DFT results

| crystal | space group | experimental value | functional | result |
|---|---|---|---|---|
| F2 S1 Sn1 | #82 | - | r2SCAN+rVV10 | density 4.42 g/cm3; E_hull (compound itself excluded from the hull) 116 meV atom⁻¹; cohesive energy per atom 3.86 eV/atom |
| Au1 Ga1 Hf1 O3 | #14 | - | r2SCAN | density 10.22 g/cm3; E_hull (compound itself excluded from the hull) 51 meV atom⁻¹; cohesive energy per atom 5.98 eV/atom; density of states at the Fermi energy 0.07 per eV per atom |
| Al2HfSe5 | P21/m | - | r2SCAN+rVV10 | density 5.17 g/cm3; E_hull (compound itself excluded from the hull) 61 meV atom⁻¹; cohesive energy per atom 4.60 eV/atom |
| La2 Na1 O11 Sb3 | #201 | - | r2SCAN | density 6.35 g/cm3; E_hull (compound itself excluded from the hull) 53 meV atom⁻¹; cohesive energy per atom 5.11 eV/atom |
| Ge1 Mo1 O5 | #14 | - | r2SCAN+rVV10 | density 5.71 g/cm3; cohesive energy per atom 5.42 eV/atom |
| lanthanum yttrium oxide (LaYO₃) | #73 | - | r2SCAN | density 5.51 g/cm3; E_hull (compound itself excluded from the hull) 31 meV atom⁻¹; cohesive energy per atom 7.06 eV/atom |
| Mg1 Ru1 | #76 | - | r2SCAN | density 6.55 g/cm3; E_hull (compound itself excluded from the hull) 41 meV atom⁻¹; cohesive energy per atom 4.08 eV/atom; density of states at the Fermi energy 0.53 per eV per atom |
| SiI4 | Pa-3 | density 4.1 g/cm³, cohesive energy 2.18 eV per atom (heats of formation) | r2SCAN | density 3.82 g/cm3; E_hull (compound itself excluded from the hull) -92 meV atom⁻¹; cohesive energy per atom 2.37 eV/atom |
| Ge2 Y1 Zn4 | #62 | - | r2SCAN | density 6.56 g/cm3; cohesive energy per atom 2.85 eV/atom; density of states at the Fermi energy 0.134 per eV per atom |
| BiRuF7 | Pnnm | - | r2SCAN+rVV10 | density 5.92 g/cm3; E_hull (compound itself excluded from the hull) 21 meV atom⁻¹; cohesive energy per atom 3.96 eV/atom |
| Bi1 O6 Pt1 Ti1 | #149 | - | r2SCAN+rVV10 | density 8.25 g/cm3; E_hull (compound itself excluded from the hull) 97 meV atom⁻¹; cohesive energy per atom 5.11 eV/atom; density of states at the Fermi energy 0.34 per eV per atom |
| MnZrSe3 | P-31m | - | r2SCAN+rVV10 | density 5.55 g/cm3; E_hull (compound itself excluded from the hull) 41 meV atom⁻¹; cohesive energy per atom 4.78 eV/atom |
| Au3 Ba1 Ga1 S4 | #15 | - | r2SCAN | density 6.44 g/cm3; E_hull (compound itself excluded from the hull) 42 meV atom⁻¹; cohesive energy per atom 3.84 eV/atom |
| Ba2 Cr1 Fe1 O5 | #51 | - | r2SCAN+U | density 5.48 g/cm3; E_hull (compound itself excluded from the hull) 19 meV atom⁻¹ |
| PdTiO2 | P21/m | - | r2SCAN+U | density 6.21 g/cm3; E_hull (compound itself excluded from the hull) 72 meV atom⁻¹; density of states at the Fermi energy 0.35 per eV per atom |
| V9InSn2 | P4/mmm | - | r2SCAN | density 7.18 g/cm3; E_hull (compound itself excluded from the hull) 47 meV atom⁻¹; cohesive energy per atom 4.31 eV/atom; density of states at the Fermi energy 0.68 per eV per atom |